[LAK ΔSCF on r2SCAN geometries] reduced-density amorphous InGaZnO4 (ρ = 5.24 g cm⁻³), metal with a share of the trapped electrons at interstitial H (charge -1; with two electrons trapped on metals) (remark: not checked against measurements; a learned potential made the glass; most sites include a lasting rearrangement of the glass; most sites are probably less stable than at charge +1): 1-sigma scatter of the Ga 2p core-electron binding energy shift (ΔCEBE) across 10 sites where the atom concerned is gallium = 0.19 eV